Simulation summary

PET-MAD-S 1.6 (machine-learned potential) gives trigonal ordered Sn$_{0.4375}$Ge$_{0.4375}$Si$_{0.125}$ (space group P3m1) (-3% biaxial strain in the (10-10) plane) a total energy per atom referenced to zero strain of 16.81 meV per atom and a mean in-plane stress (negative in compression) of -3.420 GPa. SevenNet-0 (machine-learned potential) predicts that rhombohedral HgPbF$_6$ (space group R$\bar{3}$) (remark: doubtful: it relaxed to a cell whose proportions differ from the given one's by over 8%) has an average volume per atom of 17.9 Å^3/atom. DD-RSH-CAM gives rhombohedral C$_4$Cl$_3$CoO$_4$Si (space group R3) a computed bandgap of 7.61 eV. PET-MAD-S 1.6 (machine-learned potential) gives rhombohedral Ag$_8$In$_3$Au (space group R3m) a lowest q = 0 optical phonon frequency ν$_{opt}$ (minus sign if imaginary) of -47.49 cm-1. rev-vdW-DF2+U+SOC predicts that tetragonal YCo$_2$Ge$_2$ (space group I4/mmm) has a DOS near E$_F$ (about ±0.2 eV) of 0.653 states/eV per atom. HSE predicts that tetragonal KAlSe$_2$ (space group I4/mcm) (+2.4% biaxial strain in the (001) plane) has a computed minimum direct band gap of 3.903 eV, an optical transition energy (median) of 7.218 eV, a total energy per atom referenced to zero strain of 4.542 meV per atom and a mean in-plane stress (negative in compression) of 1.114 GPa. GGA-PBEsol predicts that orthorhombic InGa$_4$P$_2$As$_3$ (space group Imm2) (-3% biaxial strain in the (001) plane) has a reciprocal of the direction-averaged inverse hole effective mass of 0.115 m0, a total energy per atom referenced to zero strain of 15.76 meV per atom and a mean in-plane stress (negative in compression) of -3.772 GPa. PBEsol+DMFT gives orthorhombic Ta$_2$IrCo$_3$Ni$_2$ (space group Cmmm) a largest lasting magnetic moment of any d shell in the paramagnetic regime of 0.296 μ_B, a largest instantaneous d-shell magnetic moment of 1.448 μ_B and a mass enhancement m*/m of 1.518. GGA-PBEsol gives rhombohedral In$_3$Al$_2$P$_2$Sb$_3$ (space group R3m) (+1.2% uniaxial strain along [1-100]) an average volume per atom of 28.8 Å^3/atom. r2SCAN+D4 predicts that BiAsS3 (space group R3m) has a computed minimum direct band gap of 1.020 eV. PET-OMat-S (machine-learned potential) gives tetragonal Mn$_3$FePt$_4$ (space group P4/mmm) (remark: not the ground state) a compression modulus of 165 GPa. PBEsol+DMFT predicts that trigonal NiSb$_4$Te$_7$ (space group P$\bar{3}$m1) has a largest lasting magnetic moment of any d shell in the paramagnetic regime of 0.527 μ_B, a largest instantaneous d-shell magnetic moment of 1.025 μ_B and a mass enhancement m*/m of 1.620. r²SCAN gives cubic cesium fluoride (space group Fm$\bar{3}$m) (on the lattice of TlF) a mean nearest-neighbour (NN) spacing of 2.780 angstrom and a mean distance between the cesium site and the 6 closest atoms of 2.780 angstrom. SevenNet-0 (machine-learned potential) gives tetragonal Zr$_2$RuNiBi$_2$ (space group I$\bar{4}$2d) a heat of formation of -0.43 eV/atom. r2SCAN+rVV10 predicts that tetragonal Sr$_2$Ca$_2$Sb$_2$Se (space group I4/mmm) has an average volume per atom of 34.6 Å^3/atom. GW (G₀W₀@r2SCAN) gives monoclinic Al$_2$F$_3$ (space group C2/m) (on the lattice of In2F3) a computed minimum direct band gap of 2.095 eV and an optical transition energy (median) of 2.472 eV. rev-vdW-DF2 gives monoclinic CaSnCl$_4$ (space group C2/m) a conduction-band effective mass of 0.86 m0. HSE gives L12 VIr$_3$ a DOS near E$_F$ (about ±0.2 eV) of 0.331 states/eV per atom and a mean Fermi speed of 6.841 10⁵ m/s. r²SCAN predicts that PbFCl-type zirconium oxysulfide has a computed minimum direct band gap of 1.189 eV. optB88-vdW predicts that Pb2CdSnSe4 (space group Cmmm) has a computed bandgap of 0.00 eV. r²SCAN predicts that hexagonal MnPtFe$_6$ (space group P$\bar{6}$m2) has a magnetization M of 2.71 μB/atom. HSE gives U2Cr3Si (space group P63/mmc) (remark: doubtful: it includes the strain energy of another functional's geometry) a heat of formation of 0.42 eV/atom. MS-PBEl gives orthorhombic Y$_3$Cu$_4$Ge$_4$ (space group Immm) (remark: doubtful: it includes the strain energy of another functional's geometry) a heat of formation of -0.70 eV/atom. rev-vdW-DF2 predicts that monoclinic WSn$_2$S$_4$Se$_2$ (space group C2/m) has a DOS near E$_F$ (about ±0.2 eV) of 0.551 states/eV per atom. r²SCAN predicts that orthorhombic YbRuS$_3$ (space group Pnma) (remark: doubtful: the cells may be in different spin or electronic states, so their differences needn't come from the stated change) has a DOS near E$_F$ (about ±0.4 eV) of 2.307 states/eV per atom. HSE predicts that orthorhombic Au$_4$Mg$_3$ (space group Immm) (on the lattice of Au4Ag3) has a computed bandgap of 0.00 eV. PBEsol+DMFT gives monoclinic Co$_2$Ru$_4$Ni$_6$Cu$_3$ (space group C2/m) (-1.5% uniaxial strain along [010]) a largest lasting magnetic moment of any d shell in the paramagnetic regime of 0.464 μ_B, a largest instantaneous d-shell magnetic moment of 1.552 μ_B and a mass enhancement m*/m of 1.663. MACE-MPA-0 (machine-learned potential) gives monoclinic SnGe$_5$Se$_5$Te (space group P2/m) (at 1 GPa) an average volume per atom of 23.8 Å^3/atom. evGW0@r2SCAN gives orthorhombic Ba$_3$ZrTi$_2$O$_9$ (space group Amm2) (-1% biaxial strain in the (001) plane) a computed bandgap of 3.91 eV. PET-MAD-S 1.6 (machine-learned potential) gives rhombohedral VB$_3$ (space group R$\bar{3}$m) a modulus of rigidity (Hill average) of 196.7 GPa, a VRH Young's modulus of 466.2 GPa, a c$_{11}$ of 528.3 GPa, a c$_{12}$ of 97.95 GPa, a c$_{13}$ of 86.79 GPa and a c$_{33}$ of 626.5 GPa. GGA-PBEsol gives ScMn6Al2Ge4 (space group P-6m2) (spins ferromagnetic) a cell parameter a of 4.982 angstrom, a c of 8.157 angstrom, a density of 6.810 g/cc and a mean nearest-neighbour (NN) spacing of 2.526 angstrom. PBEsol+SOC predicts that Fe3DyB2 (space group P6/mmm) ([11-20]–[0001] shear strain: +6.75%) has a computed bandgap of 0.00 eV.